Simulation summary

gas-phase reaction ReCp(CO)2(PF3) → ReCp(CO)(PF3) + CO | PBE0-D3(BJ) | reactant Re-C distance to the leaving group: 1.906 Å | total WMBO to the leaving ligand: 1.17 | relaxed force constant of the bond that breaks: 398 N/m | net Bader charge on the leaving group in the reactant: -0.32 e | electronic bond dissociation energy without fragment relaxation: 349 kJ mol⁻¹
gas-phase reaction Re(CF3)(CO)5 → Re(CO)5 + CF3 | PBE0-D3(BJ) | reactant Re-C distance to the leaving group: 2.220 Å | total WMBO to the leaving ligand: 0.52 | relaxed force constant of the bond that breaks: 181 N/m | net Bader charge on the leaving group in the reactant: -0.54 e | electronic bond dissociation energy without fragment relaxation: 312 kJ mol⁻¹